Ag1 Al1 (Pmmn, orthorhombic), (001)-oriented surface, 14.2 Å thick by TM → WF 4.06 eV
CsCl-type FeSi, (110)-oriented surface, 13.5 Å thick by HISS → WF 4.80 eV
Ni1 O4 V1 (C2/c, monoclinic), (110)-oriented surface, 4.5 Å thick by BLYP → WF 6.61 eV
Mo1 Ru2, (0001) film, thickness ~13 Å, Fe replacing the outermost Ru atoms by hybrid DFT (HSE06) (remark: doubtful) → WF 4.25 eV
Nb2 Se1 (P4/nmm, tetragonal), sheet, 2-layer slab by r2SCAN-L → WF 3.95 eV
Ag1 In1 Sr1 Zn2 (Imm2, orthorhombic), (100)-oriented surface, 8.6 Å thick by DFT (r2SCAN) → WF 3.42 eV
RhNi2Al3 (P4/mmm), (110) surface, 12.3 Å film by hybrid DFT (HSE06) → WF 4.87 eV
As5 P1 Sc6 (C2/m, monoclinic), (010)-oriented surface, 11.4 Å thick by DFT-LDA → WF 4.33 eV
Al1 Co2 Zr1 (Fm-3m, cubic), (110)-oriented surface, 10.6 Å thick by hybrid DFT (HSE06) (remark: doubtful) → WF 3.76 eV
P, substitutional Te (Te_P) in a sheet, 1 in every 48 substituted by PBEsol+D3(BJ) (remark: doubtful) → WF 4.42 eV
C1 N2 Nb1 Ti2 (I4mm, tetragonal), (100)-oriented surface, 6.1 Å thick by DFT (PBEsol) → WF 3.53 eV
Rh2 Sn3 (P63/mmc, hexagonal), (11-20)-oriented surface, 8.3 Å thick by DFT (r2SCAN) → WF 4.52 eV
Ag1 Cu3 (P4/nmm, tetragonal), (101)-oriented surface, 8.0 Å thick by vdW-DF3-opt2 → WF 4.74 eV
Au1 Cu3 Sn4 (P-3m1, trigonal), (10-10)-oriented surface, 3.6 Å thick by DFT (PBEsol) → WF 4.41 eV
Co2 Ga2 Sr1 (I4/mmm, tetragonal), (100)-oriented surface, 8.3 Å thick by DFT (PBEsol) → WF 3.73 eV
Al1 Cu2 Hf1 (P63/mmc, hexagonal), (10-10)-oriented surface, 3.6 Å thick by DFT (PBEsol) → WF 3.83 eV
HfZrTaS6 (Cm), sheet, 2 layers by TASK (remark: doubtful) → WF 5.07 eV
Ag3 Al4 (R-3m, rhombohedral), (11-20)-oriented surface, 5.9 Å thick by DFT (r2SCAN) (remark: doubtful: the cells may differ in a second way, such as a distortion that only some of them made, so their differences needn't come from the stated change) → WF 4.35 eV
Te4 V1 Zr1, sheet by DFT (PBEsol) → WF 4.83 eV
Co3 Ni2 Pt1, (001) film, thickness ~10 Å, Fe replacing the outermost Co atoms by hybrid DFT (HSE06) (remark: doubtful: the run may have ended in a false, metastable or unconverged electronic or spin state) → WF 4.23 eV
ZrVSb, (100) film, about 8 Å thick (on the ordered crystal's own axes), with P for the outermost Sb by DFT (r2SCAN) (remark: doubtful: the cells may be in different spin or electronic states, so their differences needn't come from the stated change) → WF 3.77 eV
C4 Cr1 Hf2 Ti1 (C2/m, monoclinic), (010)-oriented surface, 7.8 Å thick by hybrid DFT (HSE06) (remark: doubtful) → WF 3.59 eV
S1 Se1 Ta1 (R3m, rhombohedral), sheet, 4-layer slab by r2SCAN+rVV10 (remark: doubtful) → WF 5.90 eV
SrAg2Te2 (I4/mmm), (100) surface, 6.3 Å film by DFT-LDA → WF 3.65 eV
Bi2 N1 Ti6, (0001) film, ≈14-Å-thick layer, indices in the ordered crystal's lattice basis by MGGAC → WF 4.13 eV
MnAsS4, sheet by DFT (r2SCAN) → WF 5.70 eV
Ti3Ru2Au (P4/mmm), (101) surface, 11.6 Å film by DFT (PBEsol) → WF 3.84 eV
Al1 Pt6 Y2 (C2/m, monoclinic), (001)-oriented surface, 12.0 Å thick by EV93 → WF 4.02 eV
Co2 Ni3 Pd2 (Imm2, orthorhombic), (110)-oriented surface, 10.4 Å thick by DFT-LDA → WF 5.17 eV
S1 Se7 Sn2 Ti2 (Cm, monoclinic), sheet, 1L nanosheet by r2SCAN+D3(BJ) → WF 5.98 eV
Mo1 Ti3 (Imma, orthorhombic), (110)-oriented surface, 4.5 Å thick by DFT (PBEsol) → WF 4.39 eV
LaPtPdIn (P-6m2), (11-20) surface, 11.5 Å film by DFT (r2SCAN) → WF 3.53 eV